Cs2LiGaP2 (space group Ibam, #72) by r2SCAN+rVV10 => enthalpy of formation -0.68 eV/atom